PdP2 (C2/c): calculated and measured properties

Density
- expt.: 5.631 g/cm³ (monoclinic, single crystal, X-ray density, single-crystal X-ray diffraction)
- expt.: 5.638 g/cm³ (x-ray)
- calculated, DFT-PBEsol: 5.676 g/cm³
- calculated, DFT-r2SCAN: 5.52 g/cm³
- calculated, DFT-HSE06: 5.57 g/cm³
- calculated, DFT-PBE: 5.45 g/cm³
- calculated, DFT (LDA): 5.805 g/cm³
- calculated, HSE06+D3: 5.85 g/cm³
- calculated, r2SCAN+rVV10: 5.59 g/cm³

Band gap
- expt.: 0.65 eV
- calculated, MGGAC: 0.71 eV
- calculated, GLLB-SC: 0.87 eV
- calculated, GW (G0W0@r2SCAN): 0.63 eV
- calculated, r2SCAN+SOC: 0.55 eV
- calculated, HSEsol: 0.90 eV
- calculated, DFT-PBEsol: 0.20 eV
- calculated, DFT-HSE06: 1.00 eV
- calculated, DFT (LDA): 0.27 eV
- calculated, EV93: 0.46 eV
- calculated, HSE06+D3: 0.88 eV
- calculated, DFT-r2SCAN: 0.56 eV
- calculated, evGW0@r2SCAN: 0.56 eV
- calculated, PBE0: 1.50 eV
- calculated, DFT-PBE: 0.34 eV